ZnGeN2 (zinc germanium dinitride) in R3m, no. 160, (11-20) face, 6.4 Å thick layer; PBE; ionization potential 5.6 eV
Al8Se5S3 in Pm, no. 6, tin on the aluminum site (site 7 of 8), 1 in every 16 substituted; r2SCAN+rVV10 (remark: doubtful: it includes the strain energy of another functional's geometry); substitution energy 1.8 eV
Rb2SnF6 (rubidium hexafluorostannate(IV)) in P-3m1, no. 164, (10-10) face, 21.4 Å thick layer; PBE; mean distance to the nearest neighbour 2.216 Å; distance between the film's outermost nuclei 19.47 Å; shortest distance between two atoms 1.982 Å
BiSbTe3 in R3m, sheet, 2 layers; PBE0@PBE (remark: doubtful); ionization potential 5.1 eV